DFT results

* Hf2Ta2CN3 in Pmmm: PBEsol density of states within about 0.2 eV of the Fermi level 0.320 states/eV per atom, shear modulus (Hill average) 178.4 GPa, Young's modulus (Hill average) 447.8 GPa, Poisson's ratio (Hill average) 0.255, longitudinal speed of sound in a polycrystal 6.123 km/s, transverse speed of sound in a polycrystal 3.510 km/s